ScGaN₂ in R3̄m, #166 (at p = 2.5 GPa) was studied in DFT-LDA, where its calculated minimum direct band gap equals 2.767 eV.